At the r2SCAN with HSE06 band edges level, the manganese interstitial (Mn_i) in rhombohedral PZT 50/50 (space group R3m) (in the growth that favours it most, with chemical potentials relative to the elements of -1.7 eV for Mn) (remark: a lower state may be missing; not checked against measurements) shows a formation energy with Fermi level at valence band top (charge -1) of 8.16 eV and a formation energy with Fermi level in mid gap of 0.82 eV. According to HSE06, the chromium interstitial (Cr_i) in orthorhombic silicon carbodiimide nitride (space group Aea2) (with the pure elements as reservoirs) (remark: a lower state may be missing; a hybrid suits this metal reservoir poorly; not checked against measurements) has a formation energy with Fermi level at valence band top (charge -2) of 10.79 eV and a formation energy with Fermi level at valence band top (charge -4) of 22.11 eV. At the r2SCAN+rVV10 with HSE06 band edges level, substitutional Gd on the Ge site in alpha-germanium selenide (space group Pnma) (Δμ_Gd = 0 eV, Δμ_Ge = 0 eV, relative to the elemental phases) (remark: not converged with the cell's size; the guest's 4f shell is frozen; not checked against measurements) shows a formation energy with Fermi level at valence band top (charge +1) of -4.48 eV and a formation energy with Fermi level in mid gap of -3.81 eV. At the r2SCAN with HSE06 band edges level, Bi on Al's site in rhombohedral AlF3 (in the growth that favours it most, with chemical potentials relative to the elements of 0 eV for Bi and -5.04 eV for Al) (remark: an unsure finite-size correction; not checked against measurements) shows a formation energy with Fermi level at valence band top (charge +2) of -1.73 eV, a formation energy with Fermi level at valence band top (charge -2) of 20.84 eV, a formation energy with Fermi level at valence band top (charge -3) of 31.89 eV and a formation energy with Fermi level at valence band top (charge -4) of 42.69 eV. According to r2SCAN with HSE06 band edges, lithium replacing gallium (Li_Ga) in corundum-type gallium oxide (with chemical potentials relative to the elements of 0 eV for Li and 0 eV for Ga) (remark: not checked against measurements) has a formation energy with Fermi level at valence band top (charge +2) of 3.04 eV, a formation energy with Fermi level at valence band top (charge +1) of 3.95 eV, a formation energy with Fermi level at valence band top (charge 0) of 4.45 eV, a formation energy with Fermi level at valence band top (charge -2) of 7.16 eV and a formation energy with Fermi level in mid gap of 2.52 eV. At the r2SCAN+rVV10 with HSE06 band edges level, H on Sb's site in GaAlSb2 (space group P-4m2) (an ordered alloy, in the growth that favours it most, with chemical potentials relative to the elements of -0.71 eV for H and -0.41 eV for Sb) (remark: not checked against measurements) shows a formation energy with Fermi level at valence band top (charge +2) of 2.72 eV, a formation energy with Fermi level at valence band top (charge +1) of 3.10 eV, a formation energy with Fermi level at valence band top (charge 0) of 3.24 eV, a formation energy with Fermi level at valence band top (charge -1) of 4.07 eV, a formation energy with Fermi level at valence band top (charge -2) of 4.60 eV and a formation energy with Fermi level in mid gap of 3.24 eV. At the r2SCAN with HSE06 band edges level, the manganese interstitial (Mn_i) in cubic boron nitride (space group F-43m) (in the growth that favours it most, with chemical potentials relative to the elements of -0.11 eV for Mn) (remark: a lower state may be missing; not checked against measurements) shows a formation energy with Fermi level at valence band top (charge +1) of 9.13 eV, a formation energy with Fermi level at valence band top (charge 0) of 14.01 eV, a formation energy with Fermi level at valence band top (charge -1) of 19.11 eV, a formation energy with Fermi level at valence band top (charge -2) of 25.34 eV and a formation energy with Fermi level in mid gap of 12.03 eV. According to r2SCAN with HSE06 band edges + a hydrogenic model with r2SCAN's band mass, Ge on As's site in Ga7AlAs8 (space group F-43m) (an ordered alloy, on the 16e site with 4 Ga neighbours at a mean 2.46 Å, in the growth that favours it most, with chemical potentials relative to the elements of 0 eV for Ge and -0.9 eV for As) (remark: not checked against measurements) has a formation energy with Fermi level at valence band top (charge 0) of 0.86 eV.